compound; symmetry; theory; remark; result
Ti6AlSb2; P-62m; PBEsol; without LO-TO splitting; highest optical phonon frequency at Γ 461 cm^-1
Sr2TiPbO6; C2/m; HISS; -; average electron effective mass 0.40 m_0
Zn3Sb6SeS2; Cm; vdW-DF3-opt2; doubtful: it includes the strain energy of another functional's geometry; formation energy referenced to the R3m phases of ZnSb2Se and ZnSb2S -1.089 meV per atom
WRh3Al4; Pmmm; SevenNet-l3i5 (machine-learned potential); -; lowest q = 0 optical phonon frequency ν_opt (minus sign if imaginary) 76.29 cm^-1